Simulation summary

[transition-state theory on rev-vdW-DF2//r²SCAN+rVV10] β-Si3N4(0001) surface with 6.0 NH2 groups and 6.0 NH groups per nm², etch step (*N)2(*NH)Si(OH) + HF(g) → (*N)2SiF(OH)···*NH2 (HF adding across the Si-N back bond (to *NH)), 1.50 nm² cell (remark: r2SCAN+rVV10 missed its lab check on barriers; a higher saddle may lie on the way): log10 of the reaction rate per free site in s⁻¹ from the gas phase at 1 Torr and 250 °C = -4.0, log10 of the reaction rate per free site in s⁻¹ from the gas phase at 1 Torr and 600 °C = -1.4, log10 k (k in s⁻¹, reaction from the adsorbed state, 25 °C) = -10.0, log10 k (k in s⁻¹, reaction from the adsorbed state, 250 °C) = -0.5, log10 k (k in s⁻¹, reaction from the adsorbed state, 600 °C) = 4.5
[transition-state theory on HSE06-D3(BJ)//r²SCAN+rVV10 with a CCSD(T) cluster correction] bare α-quartz SiO2(0001), closed by siloxane bridges, etch step (*O)4Si + H2O(g) → (*O)3Si(OH) + *OH (H2O breaking the Si-O back bond), 1.44 nm² cell (remark: r2SCAN+rVV10 missed its lab check on barriers; a higher saddle may lie on the way): log10 of the reaction rate per free site in s⁻¹ from the gas phase at 1 Torr and 25 °C = -41.2, log10 of the reaction rate per free site in s⁻¹ from the gas phase at 1 Torr and 250 °C = -22.9, log10 of the reaction rate per free site in s⁻¹ from the gas phase at 1 Torr and 600 °C = -13.1, log10 k (k in s⁻¹, reaction from the adsorbed state, 25 °C) = -35.4, log10 k (k in s⁻¹, reaction from the adsorbed state, 250 °C) = -16.3
[transition-state theory on RPBE//r²SCAN+rVV10] clean silicon (001) 2×1 surface under an equibiaxial in-plane strain of −1.5%, reaction SiHCl3(g) → SiHCl2* + Cl* (dissociative adsorption; the two halves go to the two atoms of one dimer) at whichever two nearby dimer atoms give the lowest path (bare Si and bare Si), 2.29 nm² cell (remark: r2SCAN+rVV10 missed its lab check on barriers): log10 of the reaction rate per free site in s⁻¹ from the gas at 1 Torr and 400 °C = -2.7, log10 of the reaction rate per free site in s⁻¹ from the gas at 1 Torr and 600 °C = -1.7, log10 of the reaction rate per free site in s⁻¹ from the gas at 1 Torr and 800 °C = -1.1, log10 of the reaction rate per free site in s⁻¹ from the gas at 1 Torr and 1000 °C = -0.7
[transition-state theory on RPBE//r²SCAN+rVV10] (111)-oriented rhodium with a clean surface, etch step NF3(g) → 2 F (each on 2 Rh) + F (on 3 Rh) + N (on 3 Rh) (NF3 breaking its N-F bond), 0.99 nm² cell (remark: not checked against measurements; its electronic state is in doubt; r2SCAN+rVV10's magnetism here may be an artefact): log10 of the reaction rate per free site (s⁻¹) from the gas at 1 Torr and 600 °C = -0.1
[transition-state theory on RPBE//r²SCAN+rVV10] clean Si(001)-2×1, with one Ge atom just under the site, reaction SiH4(g) → SiH3* + H* (dissociative adsorption) at the two atoms of one dimer (bare Si and bare Si), 2.36 nm² cell (remark: r2SCAN+rVV10 missed its lab check on barriers): log10 of the reaction rate per free site in s⁻¹ from the gas at 1 Torr and 400 °C = 0.2, log10 of the reaction rate per free site in s⁻¹ from the gas at 1 Torr and 600 °C = 0.9, log10 of the reaction rate per free site in s⁻¹ from the gas at 1 Torr and 800 °C = 1.3, log10 of the reaction rate per free site in s⁻¹ from the gas at 1 Torr and 1000 °C = 1.7
[transition-state theory on HSE06-D3(BJ)//r²SCAN+rVV10] otherwise hydrogen-covered germanium (001)-(2×1) surface, reaction SiCl4(g) → SiCl3* + Cl* (dissociative adsorption) at the two atoms of one dimer (bare Ge and bare Ge), 2.56 nm² cell (remark: r2SCAN+rVV10 missed its lab check on barriers): log10 of the reaction rate per free site in s⁻¹ from the gas at 1 Torr and 300 °C = 1.8, log10 of the reaction rate per free site in s⁻¹ from the gas at 1 Torr and 400 °C = 1.8, log10 of the reaction rate per free site in s⁻¹ from the gas at 1 Torr and 500 °C = 1.8, log10 of the surface reaction rate constant in s⁻¹, starting from the adsorbed state, at 300 °C = 7.6, log10 of the surface reaction rate constant in s⁻¹, starting from the adsorbed state, at 400 °C = 8.3, log10 of the surface reaction rate constant in s⁻¹, starting from the adsorbed state, at 500 °C = 8.7
[transition-state theory on r²SCAN+rVV10] otherwise H-covered Si(001)-2×1, reaction SiH2Cl2(g) → SiH2Cl* + Cl* (dissociative adsorption; SiH2Cl goes to the Si atom and Cl to the Ga atom) at the two atoms of one dimer (bare Si and bare Ga), 2.36 nm² cell (remark: this method missed its lab check on barriers): log10 of the reaction rate per free site in s⁻¹ from the gas at 1 Torr and 400 °C = 1.0, log10 of the reaction rate per free site in s⁻¹ from the gas at 1 Torr and 600 °C = 1.2, log10 of the reaction rate per free site in s⁻¹ from the gas at 1 Torr and 800 °C = 1.4, log10 of the reaction rate per free site in s⁻¹ from the gas at 1 Torr and 1000 °C = 1.5, log10 of the surface reaction rate constant in s⁻¹, starting from the adsorbed state, at 400 °C = 8.9, log10 of the surface reaction rate constant in s⁻¹, starting from the adsorbed state, at 600 °C = 9.7
[transition-state theory on ωB97M-V//r²SCAN+rVV10] fluorinated α-Al2O3(0001), with 15.3 F per nm², ligand transfer F* + Zn(CH3)2 → CH3* + ZnF(CH3), which hands CH3 to a top Al atom (originally bonded to 3 O and 3 F), 1.37 nm² cell (remark: r2SCAN+rVV10 missed its lab check on barriers; a surface atom is also pulled from its site; the products lie above the transition state): log10 of the reaction rate per free site (s⁻¹) from the gas at 1 Torr and 150 °C = -16.0, log10 of the reaction rate per free site (s⁻¹) from the gas at 1 Torr and 250 °C = -12.5, log10 of the reaction rate per free site (s⁻¹) from the gas at 1 Torr and 350 °C = -10.1, log10 of the surface reaction rate constant in s⁻¹ at 150 °C, from the adsorbed state = -8.3, log10 of the surface reaction rate constant in s⁻¹ at 250 °C, from the adsorbed state = -4.3, log10 of the surface reaction rate constant in s⁻¹ at 350 °C, from the adsorbed state = -1.6
[transition-state theory on HSE06-D3(BJ)//r²SCAN+rVV10] H-terminated 4H-SiC(000-1) with bilayer steps, reaction CH4(g) + H* → CH3* + H2(g) (exchange with a surface group; the two bonds swap partners) at a surface Si atom at a step's edge, 2.62 nm² cell (remark: not checked against measurements): log10 of the reaction rate per free site in s⁻¹ from the gas at 1 Torr and 1100 °C = -8.6, log10 of the reaction rate per free site in s⁻¹ from the gas at 1 Torr and 1350 °C = -6.6, log10 of the reaction rate per free site in s⁻¹ from the gas at 1 Torr and 1600 °C = -5.1